| Compound | Method | Remark | Energy at the step's foot relative to the terrace [eV] |
|---|---|---|---|
| individual Ti adatom at the Pt(111) B-step with triangular microfacets | r2SCAN+rVV10 | the adatom is metastable, as it's lower once it enters or rearranges the surface; the slab's magnetism may be an artefact | -0.859 |
| a single Zn adatom at an A step (with a square microfacet) of Ag(111) | RPBE | - | -0.325 |
| individual Ir adatom at the Zr(0001) B-step with triangular microfacets | r2SCAN+rVV10 | the slab's magnetism may be an artefact | -0.705 |
| single Ti atom adsorbed at a close-packed step of V(110) | r2SCAN+rVV10 | - | -0.531 |
| a single Nb adatom at a close-packed step of W(110) | RPBE | - | -0.601 |
| a single Ta adatom at a B step (with a triangular microfacet) of Rh(111) | RPBE | the adatom is metastable, as it's lower once it enters or rearranges the surface | -0.829 |
| single Bi adatom at a square-microfacet (A-type) step on the Ir(111) surface | GGA-PBEsol | - | -1.070 |
| individual Ni adatom at the Au(111) B-step with triangular microfacets | GGA-PBEsol | the adatom is metastable, as it's lower once it enters or rearranges the surface | -0.812 |